1. Ni3Al (Pm-3m), Br at an interstitial site (Br_i), p(HBr) = p(H2) = 1 bar, assuming no compound formation: r2SCAN+rVV10 on rescaled r2SCAN geometries (remark: not checked against measurements; run without spin, though r2SCAN would give the crystal moments; the small cell strains the interstitial, raising its energy) log₁₀ solubility of Br (Br/host atomic ratio) at 100 °C -90.2, log₁₀ solubility of Br (Br/host atomic ratio) at 400 °C -52.4, log₁₀ solubility of Br (Br/host atomic ratio) at 800 °C -34.9